Relaxed structures from a DFT study of these cases:
- C on N's site with added H near the interface of Al2O3 on GaN(0001)
- C on N's site near the interface of Al2O3 on GaN(0001)

They can include metastable forms and reference structures, such as a clean host or a free molecule. Learned potentials proposed many of the starting structures, and made any amorphous part.

A periodic cell (Al52CGa75H4N74O79, charge +1), relaxed in r2SCAN:
285
Lattice="11.4785 0 0 -0.4415 11.47 0 -0.3313 -0.3754 23.6772" pbc="T T T"
N 7.855 5.494 0.04
N 0.791 10.081 0.041
N 8.731 2.455 0.11
N 2.52 4.001 0.06
N 10.947 4.78 0.129
N 6.529 0.167 0.228
N 0.328 1.685 0.186
N 4.744 6.261 0.178
N 6.956 8.552 0.153
N 3.896 9.354 0.193
N 1.676 7.055 0.258
N 10.037 7.83 0.298
N 9.15 10.893 0.283
Ga 5.15 1.48 0.663
Ga 2.15 2.193 0.686
Ga 7.345 3.735 0.671
Ga 4.304 4.459 0.741
Ga 2.539 10.623 0.739
Ga 8.288 0.729 0.844
Ga 10.465 3.002 0.766
Ga 1.221 5.233 0.795
Ga 9.566 6 0.801
Ga 6.551 6.746 0.772
Ga 3.472 7.564 0.821
Ga 0.335 8.351 0.835
Ga 5.66 9.824 0.823
Ga 10.961 11.334 0.793
Ga 8.675 9.086 0.88
N 5.17 1.436 2.658
N 2.096 2.196 2.664
N 10.483 2.965 2.719
N 7.379 3.723 2.674
N 4.291 4.481 2.71
N 1.213 5.254 2.747
N 6.515 6.78 2.734
N 2.527 10.615 2.707
N 10.938 11.37 2.736
N 8.268 0.687 2.772
N 9.593 6.007 2.754
N 3.419 7.552 2.764
N 0.338 8.321 2.777
N 8.703 9.086 2.805
N 5.632 9.848 2.76
Ga 3.417 0.931 3.329
Ga 0.337 1.694 3.346
Ga 5.624 3.207 3.327
Ga 6.489 0.178 3.36
Ga 8.706 2.478 3.365
Ga 2.537 3.964 3.35
Ga 10.921 4.74 3.373
Ga 7.82 5.49 3.359
Ga 4.749 6.26 3.351
Ga 1.656 7.033 3.391
Ga 10.033 7.795 3.378
Ga 6.936 8.561 3.401
Ga 3.855 9.35 3.361
Ga 0.78 10.11 3.387
Ga 9.158 10.88 3.384
N 6.491 0.168 5.313
N 3.403 0.923 5.293
N 0.322 1.687 5.307
N 8.71 2.459 5.325
N 5.619 3.214 5.293
N 2.522 3.965 5.319
N 10.912 4.734 5.334
N 7.819 5.504 5.316
N 4.738 6.273 5.314
N 10.023 7.794 5.338
N 6.932 8.573 5.347
N 3.846 9.341 5.318
N 0.759 10.102 5.337
N 9.153 10.871 5.333
N 1.636 7.027 5.368
Ga 5.165 1.437 5.939
Ga 4.296 4.485 5.931
Ga 3.428 7.556 5.925
Ga 0.295 8.327 5.939
Ga 11.353 -0.087 5.965
Ga 8.258 0.67 5.955
Ga 2.08 2.178 5.962
Ga 10.476 2.948 5.97
Ga 7.378 3.725 5.955
Ga 1.193 5.217 5.952
Ga 9.578 6.004 5.958
Ga 6.506 6.783 5.959
Ga 8.704 9.088 5.959
Ga 5.61 9.86 5.962
Ga 2.528 10.615 5.953
N 11.355 -0.102 7.918
N 8.255 0.651 7.91
N 5.15 1.437 7.887
N 2.067 2.171 7.926
N 10.481 2.94 7.933
N 7.38 3.725 7.911
N 4.287 4.499 7.881
N 9.571 5.994 7.913
N 6.503 6.801 7.909
N 3.394 7.552 7.915
N 0.284 8.318 7.937
N 8.711 9.086 7.91
N 5.592 9.866 7.913
N 2.516 10.602 7.9
N 1.179 5.219 7.973
Ga 1.619 7.03 8.287
Ga 8.7 2.43 8.537
Ga 5.605 3.212 8.514
Ga 2.561 3.936 8.547
Ga 4.742 6.278 8.529
Ga 9.973 7.77 8.544
Ga 6.933 8.606 8.532
Ga 6.477 0.19 8.562
Ga 3.409 0.901 8.559
Ga 0.306 1.656 8.603
Ga 10.852 4.722 8.602
Ga 7.803 5.511 8.572
Ga 3.834 9.347 8.566
Ga 0.764 10.123 8.555
Ga 9.153 10.868 8.573
N 5.599 3.228 10.448
N 4.749 6.312 10.449
N 6.448 0.246 10.513
N 3.397 0.855 10.507
N 8.695 2.418 10.473
N 2.598 3.882 10.498
N 7.79 5.519 10.54
N 9.979 7.745 10.5
N 6.949 8.659 10.468
N 3.837 9.336 10.495
N 0.769 10.067 10.513
N 9.177 10.873 10.523
N 0.299 1.61 10.592
N 10.823 4.687 10.574
Ga 0.273 8.275 10.904
Ga 7.366 3.698 11.043
Ga 2.102 2.108 11.127
Ga 10.419 2.877 11.142
Ga 4.352 4.54 11.084
Ga 1.187 5.05 11.066
Ga 6.491 6.86 11.111
Ga 8.723 9.111 11.112
Ga 5.596 9.923 11.083
Ga 8.235 0.651 11.195
Ga 5.096 1.504 11.178
Ga 3.483 7.581 11.23
Ga 2.524 10.558 11.208
Ga 9.524 5.999 11.284
C 1.628 6.934 11.254
Ga -0.558 11.263 11.289
O 0.852 7.303 12.622
H 8.281 0.568 12.728
O 7.307 3.313 12.86
O 1.121 4.539 12.875
O 4.838 4.786 12.916
O 6.65 7.396 12.871
O 9.119 8.968 12.94
O 5.349 10.063 12.899
O 1.863 1.996 12.981
O 4.647 1.996 12.98
O 4.044 7.564 12.979
O 10.38 2.796 13.096
O 9.114 6.158 13.143
O -0.278 10.668 13.083
O 2.554 10.719 13.08
Al 0.594 3.064 13.714
Al 8.194 7.67 13.712
Al 5.637 3.316 13.764
Al 1.029 5.995 13.831
Al 5.386 8.464 13.842
Al 8.704 2.894 13.922
Al 4.174 6.091 13.931
Al 4.135 10.916 14.004
Al 10.417 9.38 14.215
Al 3.077 2.238 14.325
Al 1.135 11.073 14.273
O 2.553 6.054 14.719
O 8.656 1.339 14.803
O -0.222 5.398 14.9
Al 9.452 5.768 14.921
O 6.993 8.649 14.88
O 5.57 0.544 15.002
O 4.205 3.518 14.992
O 4.367 9.467 15.024
O 9.024 4.067 15.147
O 9.65 7.722 15.093
O 0.618 9.493 15.149
O 3.148 0.598 15.155
O 0.441 0.736 15.176
O 1.526 2.994 15.236
O 6.739 3.009 15.212
O 5.127 6.831 15.167
O 9.371 10.356 15.306
Al 10.166 0.597 15.422
Al 7.042 1.208 15.633
O 7.607 6.003 15.668
Al 7.907 9.688 16.007
Al 6.531 7.335 16.176
Al 7.502 4.278 16.266
Al 2.558 6.536 16.431
Al 4.534 0.857 16.521
Al 0.747 2.061 16.625
O 7.193 11.119 16.619
Al 4.34 3.951 16.71
Al -0.038 5.254 16.673
O 2.705 8.25 16.744
Al 4.147 9.213 16.704
O 10.405 1.653 16.794
O 0.843 6.77 16.845
Al 0.951 8.825 16.819
O 9.803 5.887 16.966
Al 9.584 7.65 17.048
O 7.953 8.307 17.121
O 6.162 1.512 17.233
O 3.809 2.361 17.283
O 5.932 4.536 17.338
O 3.215 5.213 17.394
O 5.377 8.096 17.397
O 10.728 8.93 17.422
O 0.281 3.723 17.459
O 4.04 10.795 17.505
O 8.537 3.879 17.748
Al 9.516 2.483 18.03
Al 7.112 0.414 18.13
O 1.55 1.397 18.11
O 1.539 9.774 18.411
O 8.518 1.196 18.742
Al 9.077 5.399 18.705
Al 3.315 2.309 18.982
O 9.679 7.234 19.022
Al 1.567 -0.065 19.139
Al 5.082 7.687 19.094
Al 10.294 9.348 19.104
Al 5.901 4.639 19.171
Al 0.353 3.518 19.344
O 5.926 10.829 19.314
O -0.61 11.059 19.265
O 10.588 2.255 19.437
O 2.182 3.676 19.4
O 10.727 4.989 19.415
Al 2.935 5.335 19.373
O 4.655 6.012 19.399
O 1.661 6.643 19.449
O 3.751 8.821 19.435
O 8.705 10.15 19.379
Al 4.118 10.656 19.405
O 3.4 0.583 19.603
Al 1.94 8.45 19.645
Al 9.9 0.539 19.679
O 4.838 3.261 19.659
O 7.538 5.211 19.698
Al -0.206 6.687 19.842
Al 7.137 9.7 19.882
O 6.511 8.111 19.957
O 0.104 8.515 20.084
O 1.585 -0.31 21.115
O 6.739 2.078 21.334
O 0.532 3.641 21.294
O 3.049 5.155 21.304
O 3.979 10.615 21.346
O 9.354 0.655 21.407
O 3.411 2.28 21.538
Al 5.247 2.937 21.543
O 5.805 4.771 21.537
O 2.035 8.628 21.473
O 8.963 3.859 21.575
Al 7.598 5.134 21.646
O 10.773 6.316 21.566
Al 3.152 0.45 21.67
O 8.018 6.92 21.733
O 4.831 7.638 21.741
O 7.255 9.767 21.652
Al 2.237 3.647 21.833
O 10.031 9.267 21.755
Al 0.477 9.582 21.768
Al 8.348 2.139 21.904
Al 10.608 4.515 21.926
Al 6.634 8.076 21.894
Al 4.481 5.894 21.996
Al 3.657 8.991 22.016
Al 9.622 7.531 22.149
Al 8.778 10.493 22.139
H -0.029 1.289 22.842
H 6.233 -0.239 22.884
H 1.345 6.709 22.914
N 3.081 0.506 23.646
N 5.256 2.859 23.644

A periodic cell (Al52CGa75H4N74O79, charge +4, net moment 1 μB), relaxed in r2SCAN:
285
Lattice="11.4785 0 0 -0.4415 11.47 0 -0.3313 -0.3754 23.6772" pbc="T T T"
N 7.868 5.507 0.045
N 8.742 2.473 0.106
N 2.528 4.009 0.052
N 0.801 10.093 0.053
N 6.542 0.182 0.224
N 0.335 1.702 0.181
N 10.952 4.797 0.155
N 4.76 6.27 0.187
N 6.973 8.562 0.156
N 3.915 9.363 0.205
N 1.688 7.069 0.259
N 10.047 7.849 0.294
N 9.163 10.917 0.264
Ga 5.16 1.491 0.66
Ga 2.158 2.205 0.676
Ga 7.352 3.753 0.668
Ga 4.308 4.471 0.73
Ga 2.55 10.633 0.735
Ga 8.299 0.746 0.831
Ga 10.473 3.017 0.767
Ga 1.236 5.25 0.791
Ga 9.572 6.028 0.803
Ga 6.562 6.764 0.774
Ga 3.483 7.577 0.819
Ga 0.343 8.365 0.832
Ga 5.677 9.84 0.816
Ga 10.969 11.353 0.782
Ga 8.689 9.113 0.866
N 5.182 1.462 2.653
N 2.103 2.221 2.656
N 10.49 2.994 2.719
N 7.388 3.755 2.671
N 4.301 4.504 2.698
N 1.223 5.283 2.746
N 6.528 6.808 2.734
N 2.537 10.64 2.703
N 10.944 11.4 2.731
N 8.279 0.715 2.764
N 9.599 6.041 2.753
N 3.43 7.574 2.766
N 0.347 8.347 2.779
N 8.714 9.118 2.796
N 5.649 9.874 2.754
Ga 6.504 0.202 3.35
Ga 3.429 0.957 3.315
Ga 0.347 1.721 3.339
Ga 5.637 3.232 3.318
Ga 2.549 3.987 3.334
Ga 4.767 6.28 3.339
Ga 3.873 9.377 3.342
Ga 8.716 2.503 3.356
Ga 10.927 4.771 3.362
Ga 7.836 5.518 3.363
Ga 1.666 7.06 3.386
Ga 10.04 7.826 3.37
Ga 6.954 8.588 3.399
Ga 0.789 10.14 3.374
Ga 9.17 10.907 3.38
N 6.498 0.204 5.299
N 3.412 0.967 5.277
N 0.325 1.736 5.305
N 8.709 2.5 5.314
N 5.626 3.257 5.281
N 2.532 4.007 5.301
N 10.906 4.786 5.324
N 7.832 5.549 5.321
N 4.755 6.306 5.299
N 10.024 7.839 5.328
N 6.944 8.611 5.347
N 3.862 9.384 5.296
N 0.762 10.151 5.329
N 9.155 10.908 5.334
N 1.643 7.069 5.379
Ga 11.352 -0.037 5.949
Ga 8.256 0.713 5.937
Ga 5.176 1.48 5.916
Ga 2.092 2.227 5.934
Ga 10.468 3.003 5.945
Ga 7.38 3.772 5.944
Ga 4.302 4.526 5.916
Ga 1.191 5.244 5.914
Ga 3.458 7.601 5.879
Ga 0.286 8.381 5.908
Ga 5.621 9.902 5.95
Ga 2.542 10.659 5.917
Ga 9.584 6.063 5.969
Ga 6.512 6.824 5.959
Ga 8.71 9.123 5.965
N 11.348 -0.036 7.92
N 8.246 0.706 7.893
N 5.165 1.491 7.86
N 2.083 2.244 7.903
N 10.464 3.022 7.91
N 7.378 3.787 7.899
N 4.286 4.553 7.87
N 9.577 6.083 7.937
N 6.497 6.849 7.916
N 3.418 7.602 7.873
N 0.295 8.368 7.92
N 8.724 9.119 7.926
N 5.601 9.908 7.905
N 2.535 10.653 7.862
N 1.172 5.27 7.951
Ga 1.638 7.08 8.1
Ga 6.472 0.233 8.545
Ga 3.424 0.958 8.5
Ga 0.311 1.76 8.513
Ga 8.688 2.486 8.511
Ga 5.606 3.265 8.493
Ga 2.558 4.017 8.522
Ga 4.735 6.325 8.511
Ga 6.938 8.649 8.534
Ga 3.841 9.388 8.523
Ga 0.785 10.161 8.479
Ga 9.121 10.911 8.525
Ga 10.849 4.798 8.581
Ga 7.807 5.568 8.563
Ga 10.02 7.844 8.612
N 3.419 0.932 10.438
N 8.662 2.474 10.442
N 5.582 3.284 10.428
N 0.786 10.206 10.423
N 6.428 0.271 10.5
N 0.3 1.779 10.523
N 2.577 4.006 10.495
N 7.775 5.581 10.535
N 4.688 6.363 10.45
N 6.923 8.699 10.476
N 3.794 9.362 10.467
N 9.131 10.922 10.509
N 10.786 4.786 10.572
N 10.017 7.854 10.59
Ga -0.144 -0.026 10.899
Ga 7.344 3.757 11.037
Ga 2.14 2.18 11.067
Ga 10.351 2.96 11.146
Ga 4.353 4.581 11.096
Ga 6.466 6.9 11.098
Ga 5.58 9.961 11.101
Ga 2.536 10.659 11.136
Ga 8.196 0.723 11.193
Ga 5.108 1.549 11.157
Ga 1.087 4.946 11.18
Ga 8.658 9.172 11.192
Ga 9.489 6.089 11.31
Ga 3.528 7.66 11.267
Ga 0.076 8.705 11.359
C 1.427 7.064 11.72
H 8.221 0.593 12.722
O 7.265 3.326 12.835
O 1.996 1.882 12.871
O 1.011 4.224 12.904
O 4.79 4.756 12.933
O 6.546 7.336 12.877
O -0.069 9.722 12.933
O 5.298 10.012 12.907
O 4.674 1.957 12.958
O 10.264 2.72 13.033
O 1.108 6.944 12.958
O 3.932 7.514 13.031
O 8.941 8.953 13.01
O 2.552 10.629 13
O 9.104 6.158 13.166
Al 0.497 2.45 13.683
Al 8.08 7.598 13.739
Al 5.617 3.284 13.765
Al 8.631 2.875 13.921
Al 5.333 8.424 13.888
Al 4.166 6.039 13.984
Al 4.085 10.876 14.026
Al 1.112 5.468 14.073
Al 1.116 10.83 14.12
O 0.152 0.632 14.186
Al 3.112 2.114 14.276
Al 10.365 9.163 14.323
O 8.626 1.319 14.828
O 2.61 5.826 14.869
O 6.958 8.6 14.898
O 5.503 0.539 14.999
O 4.187 3.416 15.002
Al 9.442 5.744 14.959
O 4.323 9.435 15.042
O 3.09 0.466 15.103
O 9.001 4.042 15.134
O -0.253 5.314 15.056
O 9.657 7.663 15.146
Al 10.178 0.552 15.224
O 1.484 2.706 15.196
O 6.74 2.976 15.183
O 5.114 6.83 15.176
O 0.59 9.573 15.307
O 9.379 10.313 15.306
Al 6.998 1.166 15.621
O 7.587 5.981 15.643
Al 7.894 9.655 15.999
Al 6.52 7.307 16.21
Al 7.504 4.238 16.261
Al 4.512 0.812 16.546
Al 2.544 6.488 16.539
O 10.675 1.574 16.592
O 7.096 11.054 16.556
Al 4.338 3.892 16.721
Al 4.135 9.181 16.731
Al 0.898 2.214 16.806
Al -0.096 5.29 16.817
O 2.697 8.21 16.777
O 0.828 6.76 16.939
Al 0.956 8.839 16.914
O 9.73 5.873 17.026
O 7.932 8.291 17.136
O 6.141 1.491 17.228
Al 9.558 7.638 17.17
O 3.762 2.315 17.298
O 5.938 4.497 17.325
O 5.362 8.06 17.417
O 0.347 3.755 17.517
O 3.218 5.144 17.463
O 10.717 8.914 17.483
O 4.033 10.763 17.527
O 8.593 3.783 17.711
Al 9.635 2.389 17.842
Al 7.121 0.378 18.083
O 1.591 1.399 18.213
O 8.63 1.095 18.521
O 1.56 9.758 18.465
Al 9.072 5.313 18.727
Al 3.329 2.284 19.034
O 9.679 7.218 19.073
Al 5.095 7.67 19.121
Al 1.594 -0.091 19.21
Al 5.9 4.619 19.158
Al 10.312 9.343 19.167
O 10.605 2.227 19.337
O 5.954 10.834 19.312
O -0.584 11.048 19.302
Al 0.346 3.506 19.43
O 10.748 4.982 19.407
Al 2.955 5.307 19.416
O 4.675 5.994 19.422
O 8.723 10.142 19.411
Al 4.15 10.639 19.43
O 2.181 3.646 19.489
O 1.684 6.621 19.486
O 3.772 8.808 19.473
Al 9.907 0.526 19.642
O 3.437 0.558 19.641
O 4.838 3.254 19.656
O 7.54 5.164 19.683
Al 1.966 8.423 19.69
Al -0.193 6.678 19.864
Al 7.149 9.695 19.887
O 6.532 8.103 19.963
O 0.129 8.496 20.121
O 1.614 -0.319 21.144
O 6.749 2.078 21.323
O 0.504 3.609 21.329
O 3.063 5.151 21.331
O 9.346 0.676 21.366
O 4.021 10.607 21.374
O 3.434 2.272 21.547
Al 5.259 2.936 21.541
O 5.819 4.761 21.549
O 2.056 8.62 21.51
O 8.974 3.867 21.577
Al 7.605 5.131 21.638
O 10.782 6.303 21.582
Al 3.191 0.44 21.679
O 8.027 6.91 21.732
O 7.261 9.769 21.658
Al 2.244 3.633 21.809
O 4.854 7.631 21.754
O 10.044 9.274 21.754
Al 0.496 9.576 21.784
Al 8.356 2.149 21.893
Al 6.65 8.076 21.89
Al 10.604 4.521 21.962
Al 4.502 5.891 21.999
Al 3.684 8.985 22.023
Al 9.63 7.535 22.137
Al 8.787 10.509 22.11
H -0.023 1.311 22.836
H 6.24 -0.229 22.878
H 1.363 6.726 22.915
N 5.27 2.868 23.645
N 3.096 0.515 23.655

A periodic cell (Al52CGa75H4N74O79, charge +2, net moment 1 μB), relaxed in r2SCAN:
285
Lattice="11.4785 0 0 -0.4415 11.47 0 -0.3313 -0.3754 23.6772" pbc="T T T"
N 7.868 5.506 0.042
N 0.803 10.092 0.048
N 8.744 2.47 0.107
N 2.53 4.011 0.056
N 6.544 0.18 0.226
N 0.338 1.7 0.183
N 10.955 4.796 0.157
N 4.759 6.272 0.186
N 6.972 8.563 0.154
N 3.914 9.363 0.206
N 1.688 7.068 0.262
N 10.048 7.846 0.296
N 9.165 10.913 0.266
Ga 5.166 1.491 0.664
Ga 2.162 2.204 0.682
Ga 7.358 3.751 0.674
Ga 4.314 4.47 0.735
Ga 2.553 10.633 0.739
Ga 8.302 0.743 0.838
Ga 10.475 3.014 0.773
Ga 1.238 5.247 0.799
Ga 9.572 6.022 0.809
Ga 6.565 6.762 0.776
Ga 3.485 7.575 0.825
Ga 0.345 8.364 0.836
Ga 5.68 9.838 0.821
Ga 10.971 11.351 0.787
Ga 8.689 9.108 0.872
N 5.183 1.461 2.655
N 2.104 2.22 2.658
N 10.49 2.991 2.722
N 7.389 3.752 2.675
N 4.302 4.503 2.702
N 6.528 6.805 2.736
N 2.537 10.641 2.704
N 10.944 11.397 2.732
N 8.28 0.713 2.767
N 1.222 5.28 2.751
N 9.598 6.037 2.757
N 3.429 7.574 2.768
N 0.346 8.345 2.78
N 8.713 9.114 2.799
N 5.649 9.872 2.757
Ga 3.428 0.96 3.317
Ga 0.345 1.721 3.34
Ga 5.635 3.234 3.321
Ga 2.548 3.988 3.337
Ga 4.764 6.281 3.34
Ga 3.871 9.378 3.342
Ga 6.501 0.203 3.351
Ga 8.712 2.503 3.36
Ga 10.924 4.77 3.367
Ga 7.83 5.518 3.366
Ga 1.665 7.059 3.387
Ga 10.037 7.824 3.373
Ga 6.949 8.586 3.401
Ga 0.788 10.14 3.375
Ga 9.166 10.905 3.381
N 6.499 0.201 5.304
N 3.413 0.966 5.28
N 0.325 1.732 5.304
N 8.712 2.495 5.322
N 5.627 3.255 5.287
N 2.532 4.001 5.305
N 10.907 4.779 5.33
N 7.832 5.545 5.327
N 4.754 6.302 5.303
N 10.024 7.833 5.331
N 3.863 9.381 5.298
N 0.764 10.148 5.328
N 9.154 10.902 5.334
N 1.643 7.065 5.378
N 6.943 8.606 5.352
Ga 11.352 -0.041 5.947
Ga 8.26 0.707 5.943
Ga 5.178 1.476 5.92
Ga 2.09 2.22 5.943
Ga 7.383 3.766 5.949
Ga 4.302 4.521 5.922
Ga 1.192 5.238 5.92
Ga 3.457 7.597 5.881
Ga 0.288 8.376 5.909
Ga 2.545 10.655 5.918
Ga 10.473 2.994 5.957
Ga 9.586 6.055 5.975
Ga 6.512 6.818 5.963
Ga 8.712 9.118 5.968
Ga 5.622 9.897 5.952
N 11.346 -0.044 7.908
N 8.249 0.699 7.901
N 5.167 1.488 7.866
N 2.075 2.233 7.911
N 10.471 3.009 7.922
N 7.381 3.781 7.906
N 4.282 4.546 7.876
N 9.581 6.073 7.941
N 6.493 6.842 7.923
N 3.416 7.599 7.872
N 0.297 8.366 7.916
N 8.725 9.115 7.928
N 5.6 9.903 7.91
N 2.539 10.651 7.861
N 1.174 5.265 7.951
Ga 1.636 7.075 8.107
Ga 3.423 0.955 8.508
Ga 0.307 1.734 8.546
Ga 8.692 2.48 8.522
Ga 5.606 3.263 8.501
Ga 2.551 4.006 8.541
Ga 4.726 6.321 8.524
Ga 6.939 8.644 8.537
Ga 3.838 9.382 8.533
Ga 0.784 10.165 8.48
Ga 9.132 10.907 8.54
Ga 6.474 0.228 8.55
Ga 10.855 4.787 8.604
Ga 7.809 5.565 8.569
Ga 10.023 7.838 8.618
N 3.421 0.934 10.446
N 5.586 3.285 10.436
N 0.799 10.209 10.401
N 6.43 0.265 10.506
N 8.669 2.469 10.454
N 2.564 3.987 10.498
N 7.775 5.584 10.54
N 4.659 6.367 10.461
N 6.926 8.691 10.479
N 3.793 9.348 10.474
N 9.136 10.913 10.517
N 0.293 1.729 10.554
N 10.807 4.771 10.58
N 10.035 7.854 10.584
Ga -0.131 -0.093 11.003
Ga 7.351 3.757 11.039
Ga 2.127 2.186 11.067
Ga 10.377 2.963 11.14
Ga 4.331 4.575 11.091
Ga 6.444 6.896 11.091
Ga 5.574 9.947 11.096
Ga 2.538 10.656 11.121
Ga 8.206 0.712 11.19
Ga 5.109 1.548 11.159
Ga 1.138 5.07 11.202
Ga 8.684 9.149 11.169
Ga 9.514 6.085 11.294
Ga 3.434 7.645 11.284
Ga 0.205 8.632 11.315
C 1.368 7.032 11.72
H 8.22 0.591 12.724
O 7.27 3.334 12.844
O 2.007 1.895 12.881
O 1.018 4.242 12.917
O 4.786 4.755 12.934
O 6.533 7.332 12.875
O -0.113 9.837 12.85
O 5.293 10.015 12.906
O 4.687 1.953 12.969
O 10.272 2.738 13.039
O 0.986 7.031 13.041
O 3.926 7.516 13.034
O 8.943 8.932 12.999
O 2.548 10.646 12.999
O 9.089 6.146 13.161
Al 0.518 2.517 13.679
Al 8.07 7.586 13.721
Al 5.62 3.292 13.764
Al 8.65 2.884 13.908
Al 5.32 8.426 13.872
Al 1.077 5.551 14.031
Al 4.147 6.039 13.979
Al 4.083 10.888 14.025
Al 1.076 10.835 14.059
O 0.161 0.667 14.193
Al 3.116 2.124 14.283
Al 10.362 9.164 14.259
O 8.635 1.335 14.828
Al 9.445 5.742 14.94
O 2.595 5.823 14.861
O 6.954 8.599 14.888
O 5.535 0.523 14.999
O 4.192 3.423 15.008
O 4.322 9.439 15.038
O 3.133 0.488 15.119
O 8.994 4.045 15.138
O -0.261 5.297 15.053
O 9.664 7.665 15.137
Al 10.186 0.561 15.211
O 1.498 2.706 15.212
O 6.73 2.982 15.196
O 5.103 6.82 15.18
O 0.582 9.564 15.252
O 9.385 10.317 15.268
Al 7.011 1.176 15.619
O 7.585 5.983 15.648
Al 7.905 9.657 15.973
Al 6.515 7.311 16.197
Al 7.503 4.241 16.263
Al 4.52 0.816 16.532
Al 2.54 6.487 16.517
O 10.674 1.565 16.601
O 7.127 11.058 16.555
Al 4.342 3.899 16.723
Al 4.132 9.183 16.724
Al 0.896 2.211 16.804
Al -0.097 5.286 16.802
O 2.692 8.212 16.761
O 0.825 6.759 16.93
Al 0.953 8.845 16.877
O 9.732 5.877 17.031
Al 9.566 7.645 17.133
O 7.94 8.299 17.122
O 6.153 1.485 17.229
O 3.779 2.32 17.308
O 5.941 4.499 17.338
O 5.365 8.066 17.412
O 0.329 3.75 17.519
O 3.219 5.154 17.458
O 10.722 8.926 17.462
O 4.041 10.765 17.523
O 8.597 3.785 17.714
Al 9.643 2.393 17.847
Al 7.134 0.372 18.079
O 1.593 1.397 18.208
O 1.56 9.762 18.445
O 8.633 1.102 18.53
Al 9.074 5.321 18.723
Al 3.339 2.289 19.04
O 9.691 7.243 19.066
Al 5.096 7.673 19.116
Al 1.594 -0.092 19.202
Al 5.904 4.623 19.172
Al 10.307 9.329 19.154
O 10.612 2.227 19.344
O 5.96 10.833 19.309
O -0.584 11.041 19.296
Al 0.347 3.514 19.43
O 10.747 4.992 19.406
Al 2.956 5.31 19.41
O 4.675 5.999 19.417
O 8.722 10.142 19.398
Al 4.153 10.642 19.423
O 2.181 3.652 19.471
O 1.686 6.625 19.482
O 3.771 8.812 19.456
Al 9.911 0.522 19.643
O 3.441 0.559 19.637
O 4.842 3.257 19.666
O 7.547 5.173 19.685
Al 1.967 8.43 19.677
Al -0.191 6.685 19.862
Al 7.153 9.693 19.886
O 6.531 8.104 19.96
O 0.136 8.503 20.113
O 1.616 -0.319 21.136
O 6.757 2.088 21.318
O 0.51 3.623 21.326
O 3.067 5.15 21.325
O 9.348 0.672 21.365
O 4.021 10.605 21.367
O 3.428 2.273 21.539
O 5.82 4.77 21.542
O 2.061 8.624 21.498
Al 5.264 2.939 21.559
O 8.98 3.868 21.577
O 10.783 6.309 21.579
Al 3.19 0.44 21.684
Al 7.608 5.134 21.659
O 8.03 6.916 21.728
O 4.852 7.635 21.746
O 10.044 9.273 21.747
O 7.266 9.769 21.653
Al 2.246 3.639 21.827
Al 0.499 9.576 21.785
Al 8.36 2.149 21.902
Al 6.65 8.078 21.899
Al 10.608 4.526 21.972
Al 4.5 5.894 22.007
Al 3.683 8.987 22.033
Al 9.631 7.537 22.145
Al 8.79 10.507 22.12
H -0.022 1.31 22.839
H 6.244 -0.231 22.881
H 1.363 6.723 22.918
N 5.271 2.87 23.641
N 3.098 0.516 23.651
